Simulation summary

Ge7Si4C3 in #8, N substitutional on C (site 1 of 3), sublattice concentration 1/9 by SOGGA → density of states within about 0.4 eV of the Fermi level 0.120 states/eV per atom
Cd2GeSe4 in #121, neutral Se vacancy, vs. pure elements, 35 atoms/cell by r²SCAN+SOC (remark: doubtful: it includes the strain energy of another functional's geometry) → defect formation energy 2.01 eV
IrNiSi (001) in #129, 11.9 Å thick film by DFT (LDA) → density of states within about 0.2 eV of the Fermi level 0.830 states/eV per atom
Ti2Ir2Sn in #127 by DFT-PBEsol → density of states within about 0.4 eV of the Fermi level 0.460 states/eV per atom